First-principles data

According to r2SCAN+SOC, a neutral tellurium vacancy defect (next to 1 Hf and 2 Ti) in a sheet of Hf2TiSe2Te4 (27-atom cell) has a WF of 4.7 eV.